At the r2SCAN+rVV10 level, an O atom (bonded to N and Si of the surface) of adsorbed atomic O on β-Si₃N₄(10-10) surface with 4.5 NH₂ and 4.5 NH groups per nm² (surface coverage 0.76 nm⁻²) (remark: at best metastable, as a reacted form is lower; a bond of the surface opens) shows a length of the O-N bond to the substrate of 1.49 Å, a length of the O-Si bond to the substrate of 1.68 Å and a vertical position with respect to the top non-H surface atom prior to adsorption of -1.1 Å.